First-principles data

Compound & Symmetry & System & Method & Result \\
\hline
BiScS2 & No. 15 & (1 0 -1) facet & r2SCAN+rVV10 & work function 4.36 eV \\
Mn5GeSi2 & Amm2 & interstitial Al & r²SCAN & M_tot(host cell + one Al atom) − M_tot(host cell) -1.6 μ_B \\